Calculations on the reactant complex of the gas-phase silylation Hf(N(CH3)2)4 + SiH2Cl2 → Hf(N(CH3)2)3(SiHCl2) + HN(CH3)2 (singlet) with ωB97X-D3(BJ) yield a hydrogen–nitrogen distance for the bond that the reaction forms of 2.43 Å and a bond order (Mayer) of the H–N bond formed on going from reactants to products of 0.00. With ωB97X-D3(BJ), we obtain for the product-side complex of the gas-phase protolysis Al(N(CH3)2)3 + N2H4 = Al(N(CH3)2)2(NH2NH) + HN(CH3)2 (singlet) a hydrogen–nitrogen distance for the bond that the reaction forms of 1.03 Å and a bond order (Mayer) of the H–N bond formed on going from reactants to products of 0.90.